First-principles data

ωB97X-D3(BJ) gives the pre-reaction complex of the gas-phase protolysis RhCl₂I + HI → RhClI₂ + HCl (triplet) a d(Rh–Cl) for the bond broken by the reaction of 2.25 angstrom, a Rh-Cl Mayer bond order (bond broken by the reaction) of 0.93, a d(H–I) for the bond broken by the reaction of 1.61 angstrom, a H-I Mayer bond order (bond broken by the reaction) of 0.95, a Rh-I bond distance (bond that forms during the reaction) of 2.65 angstrom and a MBO(Rh–I) for the bond formed during the reaction of 0.54.
ωB97X-D3(BJ) predicts that the gas-phase ligand exchange Rh(C2H4)2(acac) + AlCl3 → Rh(C2H4)2Cl + Al(acac)Cl2 (acac: acetylacetonate) has a d(Rh–Cl) of the new bond in the first product of 2.27 angstrom, a Mayer bond order of the first product's new rhodium–chlorine bond of 0.83, a Hirshfeld atomic charge of rhodium in product 1 of 0.38 e, an Al-O distance (new bond, second product) of 1.80 angstrom, a MBO of the newly formed Al–O bond in product 2 of 1.56 and a q(Al) (Hirshfeld, second product) of 0.47 e.